Calculations on orthorhombic Pb$_{3}$SnSeTe$_{2}$S (space group Pmm2) (+0.8% biaxial strain in the (001) plane) with evGW0@r2SCAN (remark: doubtful: the k-points may have missed a band edge, or a crossing of bands) yield a computed minimum vertical band gap of 0.479 eV.
With HSE06+D3, we obtain for CI3F3Si (space group C2/m) (at 3 GPa) a distance from iodine to the furthest atom in its first coordination sphere of 2.388 angstrom and a ΔV/V of -24.20 %.
Calculations on cubic Sr$_{2}$ScCuO$_{6}$ (space group Fm$\bar{3}$m) with MACE-MPA-0 (machine-learned potential) yield a min. optical phonon freq. at Γ (imag. as negative) of -51.34 cm^-1.
With GGA-PBEsol, we obtain for ScMn2Al5 (space group I4/mmm) a volume of 14.9 Å³ per atom.
With r²SCAN, we obtain for rhombohedral Hf$_{3}$MoC$_{2}$N$_{2}$ (space group R$\bar{3}$m) a ρ$_{calc}$ of 12.41 g/cm³, a mean nearest-neighbour distance of 2.234 angstrom, a cell length a of 3.191 angstrom, a c-axis lattice parameter of 31.10 angstrom and an average distance from the Mo site to its 6 nearest neighbors of 2.227 angstrom.
With r²SCAN, we obtain for TiCo4Pt (space group F-43m) (remark: doubtful) a cell length a of 6.665 angstrom, a ρ$_{calc}$ of 10.74 g/cm³ and a mean nearest-neighbour distance of 2.487 angstrom.
Calculations on MnCo2 (space group Fd-3m) with WC yield a volume of 11.8 Å³ per atom.
With r²SCAN, we obtain for tetragonal La$_{2}$Rh$_{4}$PtBi$_{3}$ (space group P$\bar{4}$m2) a single-crystal elastic constant C33 of 143.0 GPa, a single-crystal elastic constant C44 of 28.97 GPa, a Poisson's ratio (Voigt–Reuss–Hill average) of 0.386, a longitudinal wave speed c$_{L}$ in a polycrystal of 3.601 km/s, a S-wave velocity of the polycrystalline material of 1.551 km/s and a Debye temperature derived from elastic moduli of 185.7 K.